Calculated properties

| Compound | Symmetry | Method | Atomic volume [Å^3/atom] |
|---|---|---|---|
| LiNi2Cu9 | P-3m1 | DFT (r2SCAN) | 11.2 |